Pd$_{2}$ScTl (space group Fm-3m); r2SCAN+rVV10; magnetic moment per atom: 0.00 μB per atom
As$_{5}$KTh$_{4}$ (space group R-3m); r²SCAN; calculated band gap: 0.00 eV